Computed values

Calculations on the BaLa2Zn3(101) surface in P4/mmm, tetragonal (t_film = 14.3 Å) with r2SCAN+SOC yield a DOS near EF (about ±0.2 eV) of 0.937 states/eV per atom.
Calculations on a 2D sheet of ZrSnS3Se in Pmn21, orthorhombic (number of layers: 3) with HISS+SOC yield a computed lowest direct band-gap energy E_dir of 1.740 eV.
With DFT-r2SCAN, we obtain for the (100) surface of HfPt7 in I4/mmm (5.9 Å film) a surface energy σ of 2.2 J/m².
Calculations on a neutral Bi-on-Fe antisite in FeBiO4 in I41md (36-atom cell) with DFT-r2SCAN (remark: doubtful: the cells may be in different spin or electronic states, so their differences needn't come from the stated change) yield a DOS near EF (about ±0.4 eV) of 0.182 states/eV per atom, a spin polarization P close to the Fermi level of -9.57 %, a net μ_spin per cell of 15.86 μB and a max. atomic spin moment ms of 3.818 μB.
Calculations on a (110)-oriented slab of VRu (~8 Å thick, outermost Ru replaced by Mn) with DFT-PBEsol (remark: doubtful) yield a nearest-neighbor distance averaged over all atoms of 2.416 Å, a thickness excluding van der Waals radii of 6.218 Å and a nearest-neighbor distance between a substituted site and the rest of the film of 2.278 Å.
Calculations on Ge substituting for S (site 4 of 6) in NbS3-I in P-1 (1 in 24) with PET-OMat-S (machine-learned potential) (remark: doubtful: it includes the strain energy of another functional's geometry) yield a substitution energy of 2.1 eV.
With r2SCAN+rVV10, we obtain for Mo substituting for Cu in Cu3N in Pm-3m (1 in 24) (remark: doubtful: the moment doesn't fit the electron count, so bands are partly filled on this k-mesh) a net μ_spin per cell of 1.148 μB and a max. atomic spin moment ms of 0.570 μB.
With DFT-r2SCAN, we obtain for Ta2WMn in Fm-3m, cubic a DOS near EF (about ±0.2 eV) of 0.656 states/eV per atom and an average vF of 4.671 10⁵ m/s.
Calculations on Zr3Ti3GeSi2 in P-62m with DFT-r2SCAN yield a DOS near EF (about ±0.4 eV) of 0.654 states/eV per atom.
With r2SCAN+rVV10, we obtain for Pt3Ir2Al in Cmmm a DOS near EF (about ±0.4 eV) of 0.967 states/eV per atom.
With DFT-r2SCAN, we obtain for substitutional magnesium on the titanium site (MgTi) (14-fold site) in Ti3Ru in P4/mmm, tetragonal (sublattice concentration 1/24) a substitution energy of 0.6 eV.
Calculations on Ni3AgSn2Sb in Cm, monoclinic with MACE-MPA-0 (machine-learned potential) (remark: without LO-TO splitting) yield a maximum zone-center phonon frequency (no LO-TO splitting) of 220 cm⁻¹.